First-principles data

compound, functional, remark, result
R3m BaTiO3(11-20) on R-3m SmSI(0001), r2SCAN+rVV10, -, work of separation 0.267 J/m²; shortest distance across 3.30 Å; interface dipole 0.163 eV
Pr2O2S(0001)/WSe2(0001), r2SCAN+rVV10, -, work of separation 0.355 J/m²; shortest distance across 3.21 Å; interface dipole 0.0412 eV
"PdTe(10-10)/Cu(100), lattice match 3", r2SCAN+rVV10, -, work of separation 1.84 J/m²; shortest distance across 2.46 Å; contact potential 0.368 eV
"Si(100)/Ge(110), lattice match 4", r2SCAN+rVV10, -, work of separation 2.40 J/m²; shortest distance across 2.32 Å; interface dipole 0.246 eV
MgTiO3(01-12)/SiGe(110), r2SCAN+rVV10, -, work of separation 1.15 J/m²; shortest distance across 1.67 Å; interface dipole -1.65 eV
Nb(110)/Y2GeO5(20-1), r2SCAN+rVV10, this method failed a lab check: work of separation, work of separation 1.92 J/m²
NiAl(110)/CuAu3(110), r2SCAN+rVV10, -, work of separation 3.09 J/m²; shortest distance across 2.62 Å; contact potential -0.242 eV
"Fm-3m Ag(110) on P42/mnm GeO2(110), fit 2", r2SCAN+rVV10, this method failed a lab check: work of separation, work of separation 1.01 J/m²
P4mm BaTiO3(210) on R-3m RbHoSe2(10-14), r2SCAN+rVV10, -, work of separation 1.40 J/m²; shortest distance across 2.25 Å; interface dipole -0.159 eV
MgCl2(0001)/InGaSb2(112) [zincblende (110)], r2SCAN+rVV10, -, work of separation 0.141 J/m²; shortest distance across 3.75 Å; interface dipole -0.0632 eV
"FeAs2(010)/CsAgO(101), lattice match 3", r2SCAN+rVV10, -, work of separation 0.337 J/m²; shortest distance across 3.46 Å; interface dipole 2.48 eV
BL ZrTeSe, r2SCAN+rVV10, this method failed a lab check: work of separation, work of separation 0.298 J/m²
Ta(100)/RuIn3(100), r2SCAN+rVV10, this method failed a lab check: work of separation, work of separation 3.72 J/m²
"Sn(110)/Ru(10-10), lattice match 3", r2SCAN+rVV10, -, work of separation 3.42 J/m²; shortest distance across 2.61 Å; contact potential -0.352 eV
TiTc(100)/BaAgP(10-10), r2SCAN+rVV10, this method failed a lab check: work of separation, work of separation 1.96 J/m²
F-43m AlP(110) on C2/c YNbO4(010), r2SCAN+rVV10, -, work of separation 0.913 J/m²; shortest distance across 1.82 Å; interface dipole 1.14 eV
HoTl(110)/TiSi(001), r2SCAN+rVV10, -, work of separation 2.11 J/m²; shortest distance across 2.73 Å; contact potential -0.150 eV
Pnma GeSe(001) on I41/a AgTcO4(001), r2SCAN+rVV10, -, work of separation 0.379 J/m²; shortest distance across 1.89 Å; interface dipole -0.853 eV
NbTe4(100)/cubic TaN(100), r2SCAN+rVV10, -, work of separation 0.990 J/m²; shortest distance across 2.92 Å; contact potential 1.72 eV
Imma Zn2SnO4(101) [spinel (111)] on P63mc ZnO(10-10), r2SCAN+rVV10, -, work of separation 1.85 J/m²; shortest distance across 1.86 Å; interface dipole 0.197 eV
"LaMg(111)/TiSi2(001) [Fddd], lattice match 2", r2SCAN+rVV10, -, work of separation 2.32 J/m²; shortest distance across 2.68 Å; contact potential -1.20 eV
Ni3S2(10-11)/YN(100), r2SCAN+rVV10, this method failed a lab check: work of separation, work of separation 1.38 J/m²
La2Zr2O7(110)/AuI(001), r2SCAN+rVV10, -, work of separation 0.248 J/m²; shortest distance across 2.75 Å; interface dipole -0.115 eV
"KI(110)/trigonal SiO2(01-11), lattice match 2", r2SCAN+rVV10, -, work of separation 0.201 J/m²; shortest distance across 2.48 Å; interface dipole -1.45 eV